DFT results

Within r2SCAN meta-GGA, VCo2Ni3 (No. 8) (remark: doubtful) is found to have an enthalpy of formation of -0.07 eV per atom.